Simulation summary

formula; symmetry; case; theory; remark; substitution energy [eV]
rhombohedral BaCu2Ni; R-3m; Cu-site Zn, substitution level 1/16; r2SCAN+rVV10; doubtful: it includes the strain energy of another functional's geometry; -0.4
cubic Ca3MgN; Pm-3m; Mg-site Bi, substitution level 1/8; DFT (PBEsol); -; -2.6
Y2CrMoCSi2; Cm; W substituting for Cr, 1 in 4; vdW-DF-cx; doubtful: it includes the strain energy of another functional's geometry; 0.1
monoclinic Ag2KP2Rb3; Pm; Ag-site Hg, substitution level 1/8; r2SCAN meta-GGA; -; 0.8